{"formula": "Li3 Mg2", "sg": "C2/m, no. 12", "case": "(001)-oriented surface, 8.9 Å film", "xc": "RPBE", "work function Φ [eV]": 3.0}